formula & symmetry & system & functional & remark & result \\
\hline
BaCaS$_4$Sr$_2$ & Cmmm & -3% biaxial strain in the (001) plane & HSE06 & - & longest Ba–X distance (X = first-shell neighbor) 3.110 Å; ε$_{zz}$ (z normal to the (001) plane) 2.168 % \\
BaHg$_4$Sr$_2$ & Immm & -1.5% biaxial strain in the (001) plane & r²SCAN & - & longest Ba–X distance (X = first-shell neighbor) 3.865 Å; ε$_{zz}$ (z normal to the (001) plane) 1.492 % \\
Ba$_3$Bi$_4$Cu$_2$Mg$_2$ & P$\bar{3}$m1 & +2% biaxial strain in the (0001) plane & r²SCAN & doubtful & longest Ba–X distance (X = first-shell neighbor) 3.666 Å \\